We ran hybrid DFT (HSE06) on NbCuAu7In (Cm, no. 8) (remark: the magnetic order is undecided) and found that its maximum atomic magnetic moment μ_max is 0.66 μ_B, its magnetization is 0.00 T and its lowest energy among non-FM spin configurations, referenced to FM is -11 meV per magnetic atom.

When Rb2VSe3 (Cmcm, no. 63) is calculated with r²SCAN+rVV10 (remark: the magnetic order is undecided), the maximum atomic magnetic moment μ_max is 1.11 μ_B, the magnetization is 0.06 T and the lowest energy among non-FM spin configurations, referenced to FM is 0.0 meV per magnetic atom.

We ran r²SCAN+U on Rb6Fe6SnSi17O48 (P1, no. 1) (remark: the magnetic order is undecided) and found that its maximum atomic magnetic moment μ_max is 3.86 μ_B, its magnetization is 0.00 T and its lowest energy among non-FM spin configurations, referenced to FM is -6 meV per magnetic atom.

When Ba2Gd2O5 (P4mm) is calculated with r²SCAN+rVV10, the maximum atomic magnetic moment μ_max is 6.79 μ_B, the magnetization is 0.00 T and the lowest energy among non-FM spin configurations, referenced to FM is -2 meV per magnetic atom.

We ran r²SCAN+U on MgFe5O9 (P-1, no. 2) and found that its maximum atomic magnetic moment μ_max is 3.87 μ_B and its lowest energy among non-FM spin configurations, referenced to FM is -184 meV per magnetic atom.

We ran DFT (r2SCAN) on KCr15S24 (P2, no. 3) (remark: the magnetic order is undecided) and found that its maximum atomic magnetic moment μ_max is 2.78 μ_B, its magnetization is 0.52 T, its magnitude of the spin polarisation P at the Fermi energy is 100 % and its lowest energy among non-FM spin configurations, referenced to FM is -1.7 meV per magnetic atom.

We ran DFT (r2SCAN) on Th8Co5Si9 (Amm2, no. 38) (remark: the magnetic order is undecided) and found that its maximum atomic magnetic moment μ_max is 0.27 μ_B, its magnetization is 0.00 T, its magnitude of the spin polarisation P at the Fermi energy is 3 % and its lowest energy among non-FM spin configurations, referenced to FM is -0.4 meV per magnetic atom.

When Sc3Al2N2 (I4/mmm, no. 139) is calculated with DFT (r2SCAN) (remark: the magnetic order is undecided), the maximum atomic magnetic moment μ_max is 0.37 μ_B, the magnetization is 0.00 T, the magnitude of the spin polarisation P at the Fermi energy is 0.00 % and the lowest energy among non-FM spin configurations, referenced to FM is -1 meV per magnetic atom.

We ran hybrid DFT (HSE06) on TiV2O4 (Fd-3m, no. 227) and found that its maximum atomic magnetic moment μ_max is 2.15 μ_B, its magnetization is 0.00 T and its lowest energy among non-FM spin configurations, referenced to FM is -156 meV per magnetic atom.

When Zr16Co2As17 (P-3m1) is calculated with DFT (r2SCAN) (remark: the magnetic order is undecided), the maximum atomic magnetic moment μ_max is 0.35 μ_B, the magnetization is 0.00 T, the magnitude of the spin polarisation P at the Fermi energy is 0.00 % and the lowest energy among non-FM spin configurations, referenced to FM is -1 meV per magnetic atom.

When Zn2Mn2GaRhO8 (P43212, no. 96) is calculated with DFT (r2SCAN), the maximum atomic magnetic moment μ_max is 3.27 μ_B, the magnetization is 0.00 T and the lowest energy among non-FM spin configurations, referenced to FM is -8 meV per magnetic atom.

When VMo2CrAl6Si2 (P1, no. 1) is calculated with DFT (r2SCAN), the maximum atomic magnetic moment μ_max is 2.77 μ_B, the magnetization is 0.00 T and the magnitude of the spin polarisation P at the Fermi energy is 0.00 %.

We ran hybrid DFT (HSE06) on MgNiO2 (P4/m, no. 83) and found that its maximum atomic magnetic moment μ_max is 1.70 μ_B, its magnetization is 0.00 T and its lowest energy among non-FM spin configurations, referenced to FM is -88 meV per magnetic atom.

We ran r²SCAN+U on CaMg30CrO32 (P4/mmm, no. 123) and found that its maximum atomic magnetic moment μ_max is 3.16 μ_B, its magnetization is 0.08 T and its lowest energy among non-FM spin configurations, referenced to FM is 1 meV per magnetic atom.

When Ac2CoSi (P63/mmc) is calculated with r²SCAN+rVV10 (remark: the magnetic order is undecided), the maximum atomic magnetic moment μ_max is 0.78 μ_B, the magnetization is 0.02 T, the magnitude of the spin polarisation P at the Fermi energy is 13 % and the lowest energy among non-FM spin configurations, referenced to FM is -3 meV per magnetic atom.

When Tb4Zr2N5 (P-3m1, no. 164) is calculated with DFT (r2SCAN) (remark: 4f moments left out; the magnetic order is undecided), the maximum atomic magnetic moment μ_max is 0.15 μ_B, the magnetization is 0.07 T, the magnitude of the spin polarisation P at the Fermi energy is 9 % and the lowest energy among non-FM spin configurations, referenced to FM is 0.0 meV per magnetic atom.

When La3CuAl2O9 (P-3c1) is calculated with DFT (r2SCAN), the maximum atomic magnetic moment μ_max is 1.04 μ_B, the magnetization is 0.00 T and the lowest energy among non-FM spin configurations, referenced to FM is -8 meV per magnetic atom.

We ran DFT (PBEsol) on FeNb2O3 (P4/mmm, no. 123) and found that its maximum atomic magnetic moment μ_max is 2.47 μ_B, its magnetization is 0.00 T, its magnitude of the spin polarisation P at the Fermi energy is 0.00 % and its lowest energy among non-FM spin configurations, referenced to FM is -69 meV per magnetic atom.

We ran DFT (r2SCAN) on PdAsO4 (P2/m, no. 10) and found that its maximum atomic magnetic moment μ_max is 0.49 μ_B, its magnetization is 0.00 T and its lowest energy among non-FM spin configurations, referenced to FM is -62 meV per magnetic atom.

We ran DFT (r2SCAN) on Rh5Pd3Sn2 (R-3m, no. 166) (remark: the magnetic order is undecided) and found that its maximum atomic magnetic moment μ_max is 0.32 μ_B, its magnetization is 0.05 T and its magnitude of the spin polarisation P at the Fermi energy is 15 %.

When Ge11TcTe8Se4 (P3m1, no. 156) is calculated with r²SCAN+rVV10, the maximum atomic magnetic moment μ_max is 0.73 μ_B and the magnetization is 0.02 T.

When KMn5Ge3 (P4/nmm, no. 129) is calculated with DFT (r2SCAN) (remark: the magnetic order is undecided), the maximum atomic magnetic moment μ_max is 3.75 μ_B, the magnetization is 0.68 T, the magnitude of the spin polarisation P at the Fermi energy is 1 % and the lowest energy among non-FM spin configurations, referenced to FM is -92 meV per magnetic atom.

When Lu2Co3CuB4 (P-4m2, no. 115) is calculated with DFT (r2SCAN), the maximum atomic magnetic moment μ_max is 1.03 μ_B, the magnetization is 0.00 T, the magnitude of the spin polarisation P at the Fermi energy is 0.00 % and the lowest energy among non-FM spin configurations, referenced to FM is -36.4 meV per magnetic atom.

When SrNd2Co2ThO8 (P4/mmm) is calculated with hybrid DFT (HSE06) (remark: 4f moments left out), the maximum atomic magnetic moment μ_max is 2.50 μ_B, the magnetization is 0.00 T and the lowest energy among non-FM spin configurations, referenced to FM is -99 meV per magnetic atom.